Calculated properties

Formula  Symmetry  Method  Result  expt.
A15-type GeV3  -  r²SCANh  lattice parameter along the a axis 4.736 Å  a = 4.783 Å (Cr3Si type)
eskolaite (Cr2O3)  -  BEEF-vdW  ΔH_f -2.03 eV/atom  formation enthalpy -1140 kJ/mol, or -2.363 eV/atom
ε-I4Te  -  r²SCANh  theoretical min. direct gap 2.57 eV  -
K2AgVS4  Fddd  r²SCAN0  theoretical band gap 3.29 eV  -